Calculated properties

LaPd₄Ga₆ in P6̄m2, no. 187
functional: r2SCAN
absorption of a small sphere in water (400 to 700 nm): 21 μm²/μm³
absorption of a small sphere in water (700 to 1350 nm): 3.4 μm²/μm³

Ba₂Au₃Si in Pmm2, no. 25
functional: r2SCAN
absorption of a small sphere in water (400 to 700 nm): 23 μm²/μm³
absorption of a small sphere in water (700 to 1350 nm): 6.6 μm²/μm³

Sc₃IrCu₂ in P3̄m1, no. 164
functional: r2SCAN
absorption of a small sphere in water (400 to 700 nm): 22 μm²/μm³
absorption of a small sphere in water (700 to 1350 nm): 8.6 μm²/μm³

NdNiGe₃ in Cmmm, no. 65
functional: r2SCAN
absorption of a small sphere in water (400 to 700 nm): 14 μm²/μm³
absorption of a small sphere in water (700 to 1350 nm): 4.4 μm²/μm³

W₅Mo₇ in P2/m, no. 10
functional: r2SCAN
absorption of a small sphere in water (400 to 700 nm): 9.4 μm²/μm³
absorption of a small sphere in water (700 to 1350 nm): 5.0 μm²/μm³

Sc₂GaN in R3̄m, no. 166
functional: r2SCAN
absorption of a small sphere in water (400 to 700 nm): 19 μm²/μm³
absorption of a small sphere in water (700 to 1350 nm): 8.1 μm²/μm³

ScBe₁₃ in Fm3̄c, no. 226
functional: r2SCAN
absorption of a small sphere in water (400 to 700 nm): 15 μm²/μm³
absorption of a small sphere in water (700 to 1350 nm): 8.0 μm²/μm³

MgTaB4 in P6/mmm
functional: r2SCAN
absorption of a small sphere in water (400 to 700 nm): 16 μm²/μm³
absorption of a small sphere in water (700 to 1350 nm): 8.1 μm²/μm³

CrMnFe in P3m1
functional: r2SCAN
absorption of a small sphere in water (400 to 700 nm): 11 μm²/μm³
absorption of a small sphere in water (700 to 1350 nm): 4.7 μm²/μm³

YMgZn in P6₃/mmc, no. 194
functional: r2SCAN
absorption of a small sphere in water (400 to 700 nm): 16 μm²/μm³
absorption of a small sphere in water (700 to 1350 nm): 9.5 μm²/μm³

TiCuZn in P6̄m2, no. 187
functional: r2SCAN
absorption of a small sphere in water (400 to 700 nm): 15 μm²/μm³
absorption of a small sphere in water (700 to 1350 nm): 3.4 μm²/μm³

DyCuSi in P6₃/mmc, no. 194
functional: r2SCAN
absorption of a small sphere in water (400 to 700 nm): 23 μm²/μm³
absorption of a small sphere in water (700 to 1350 nm): 4.5 μm²/μm³

LaRh₂Al₁₀ in Cmcm, no. 63
functional: r2SCAN
absorption of a small sphere in water (400 to 700 nm): 11 μm²/μm³
absorption of a small sphere in water (700 to 1350 nm): 3.5 μm²/μm³

ScMg₄ in I4/mmm, no. 139
functional: r2SCAN
absorption of a small sphere in water (400 to 700 nm): 11 μm²/μm³
absorption of a small sphere in water (700 to 1350 nm): 3.5 μm²/μm³

CaPdPb in P6̄2m, no. 189
functional: r2SCAN
absorption of a small sphere in water (400 to 700 nm): 21 μm²/μm³
absorption of a small sphere in water (700 to 1350 nm): 5.7 μm²/μm³

SrCaMgGa in F4̄3m, no. 216
functional: r2SCAN
absorption of a small sphere in water (400 to 700 nm): 25 μm²/μm³
absorption of a small sphere in water (700 to 1350 nm): 7.0 μm²/μm³